Simulation summary

## Mo1 N2 W1 (P6̄m2, no. 187), P6̄m2 site ordering, fraction of unlike pairs = 62%
LAK results
remark: doubtful: it includes the strain energy of another functional's geometry
energy relative to the P-6m2 order with 25% unlike pairs: 9.907 meV/atom

## As1 P1 Ta2 (Imm2, no. 44)
PET-OMAD-S (machine-learned potential) results
energy relative to the P-6m2 order with 25% unlike pairs: 22.51 meV/atom

## Hf1 N2 W1 (P6̄m2, no. 187), P6̄m2 site ordering, fraction of unlike pairs = 62%
PET-MAD-S 1.6 (machine-learned potential) results
energy relative to the P-6m2 order with 25% unlike pairs: -84.98 meV/atom

## N2 Nb1 Ta1 (Pmm2, no. 25)
DFT-PBE results
remark: doubtful: it includes the strain energy of another functional's geometry
energy relative to the P-6m2 order with 25% unlike pairs: -0.571 meV/atom